DFT results

formula	space group	system	theory	remark	result	observed
TiSiO4	I41/amd	-	r2SCAN	-	formation energy from the elements -3.05 eV per atom	-
zinc-blende BeSe	F-43m, no. 216	-	r2SCAN+rVV10, averaged at 300 K	-	mean hole effective mass mh* 0.55 mₑ	-
rhombohedral cesium erbium selenide (CsErSe2)	R-3m, no. 166	-	HSEsol	-	ion-clamped dielectric constant 5.09; lowest optical phonon frequency at Γ 56 1/cm; highest Γ-point phonon frequency including LO–TO splitting 202 1/cm	-
Ag2GeSeS2	Cc	bands: hse06, direction: fastest, kelvin: 300, field: 100, length: 50	ensemble Monte Carlo (on r2SCAN's valleys corrected by HSE06)	-	electron peak velocity v_peak 1.55 10⁷ cm/s; field strength at which the electron drift velocity rises to 90% of its maximum 21 kV/cm; electric field at peak electron drift velocity 31 kV/cm; electron drift velocity reduction from E_peak to 2E_peak 28 %; electron vd (100 kV/cm) 0.73 10⁷ cm/s; average electron energy at 100 kV/cm 0.555 eV	-
rhombohedral AlScCO	R-3m, no. 166	temperature: 300, carriers: holes, doping: 19	AMSET in r2SCAN	-	hole mobility at 300 K (AMSET) 123 cm² V⁻¹ s⁻¹; AMSET-predicted Seebeck coefficient α at nh = 10¹⁹ cm⁻³ and T = 300 K 309 uV/K; p-type PF_max (AMSET, 300 K) 20.7 μW/(cm K²)	-
orthorhombic calcium nickel silicide (CaNi5Si2)	Immm, no. 71	-	r2SCAN	-	cell volume per atom 13.2 Å^3/atom	-
trigonal CoBaTeO6	P312, no. 149	-	r2SCAN+U+rVV10	-	magnetization M 0.00 μB/atom	-
beta-Ta2N	-	-	r2SCAN	-	volumetric mass density 15.67 g/cc; energy relative to competing phases -108 meV/atom; atomisation energy per atom 7.94 eV per atom; D(EF) 0.29 per eV per atom	Ta2N (P63/mmc): cohesive energy 7.98 eV per atom (atomization enthalpy at 298 K, thermochemical cycle); Ta2N (phase not stated): density 15.46 g/cm³ (300 K)
In5Bi3	I4/mcm	(114) surface	r2SCAN+rVV10	-	specific surface energy 0.50 J/m2	-
monoclinic PSe2	P21, no. 4	-	r2SCAN+rVV10	-	cell volume per atom 25.2 Å^3/atom	-
orthorhombic intermetallic FeGaAl	Pmmm, no. 47	-	r2SCAN+DMFT at 600 K with a fixed double counting, paramagnetic, from the conductivity under 0.5 eV	-	DMFT plasma energy from the partial conductivity sum rule with a cutoff of 0.5 eV 4.09 eV	-
cubic scandium iridium boride (Sc2Ir6B)	Fm-3m, no. 225	-	r2SCAN	-	calculated Eg 0.00 eV	-
tetragonal intermetallic TmPt7Sn2	I4/mmm, no. 139	-	r2SCAN	4f moments left out	magnetization M 0.00 μB/atom	-
hexagonal scandium aluminum silicide (ScAlSi)	P-62m, no. 189	-	r2SCAN	-	modulus of rigidity 65 GPa; Young's modulus E 161 GPa	-
rhombohedral intermetallic Fe5Co2	R-3m, no. 166	-	r2SCAN, Reuss's bound at 300 K	-	r2SCAN-calculated K_Reuss at 300 K 188.5 GPa	-
CuBC4N4	P-43m	-	r2SCAN	-	formation energy from the elements 0.21 eV per atom	-